Computed values

Crystal, Symmetry, Method, Remark, net magnetic moment μ [μ_B/atom]
Ba(O2)3, "C2/c, monoclinic", DFT (r2SCAN), -, 0.57
In3Se4, "R-3m, rhombohedral", DFT (r2SCAN), -, 0.00
Nd3CuSi3, Imm2, DFT (PBEsol), 4f moments left out, 0.00
Zr3MnOs2, P4/mmm, DFT (r2SCAN), the magnetic order is undecided, 0.36
CdGaON, Pmc21, DFT (r2SCAN), -, 0.00
ScPtCu2, "Pmmn, orthorhombic", DFT (r2SCAN), -, 0.00
KNaNb2O6, Pm, DFT (r2SCAN), -, 0.00
YTa2Os3, P4/mmm, DFT (r2SCAN), -, 0.00
Ag2ZrTeO6, "R-3, rhombohedral", PBE0, -, 0.00
LiHfSe2, "P-3m1, trigonal", DFT (r2SCAN), -, 0.00
Ba6Ga2O, P21/c, hybrid DFT (HSE06), the magnetic order is undecided, 0.22
Ca3NiSn3, "C2/m, monoclinic", DFT (LDA), -, 0.00
Ba2CaIrO6, Fm-3m, DFT (r2SCAN), -, 0.00
AgSe6Br2, "P-1, triclinic", hybrid DFT (HSE06), the magnetic order is undecided, 0.00
Gd2PtAl6Si4, R-3m, DFT (r2SCAN), the magnetic order is undecided, 1.10
Ta4Nb4Re, I4/mmm, DFT (r2SCAN), -, 0.00
Ni3Pb2S2, R-3m, DFT (r2SCAN), -, 0.00
KNaTiO3, "C2/c, monoclinic", r2SCAN+rVV10, -, 0.00
Cs2Pd3S4, Fmmm, hybrid DFT (HSE06), -, 0.00
Li5SbO5, C2/m, DFT (r2SCAN), -, 0.00
Ca5In2As6, "Pbam, orthorhombic", r2SCAN+rVV10, -, 0.00
Nd6TbTe8, Fm-3m, DFT (r2SCAN), 4f moments left out, 0.00
Nb2Se, C2/m, r2SCAN+rVV10, -, 0.00
NiCo3O6, P2/m, DFT (r2SCAN), -, 0.10
CaAgVO4, "Pnma, orthorhombic", r2SCAN+U, -, 0.00
YRu2Al10, "Cmcm, orthorhombic", DFT (r2SCAN), -, 0.00
WMoB, Fmmm, DFT (r2SCAN), -, 0.00
CuRh2Te4, C2/m, DFT (r2SCAN), -, 0.00
CaIr2P2, P3221, r2SCAN+rVV10, -, 0.00
Y4N2S3, C2/m, DFT (r2SCAN), -, 0.00
TiNb2C3, P-3m1, DFT (r2SCAN), -, 0.00
ScTaRu2, "Fm-3m, cubic", DFT (r2SCAN), -, 0.00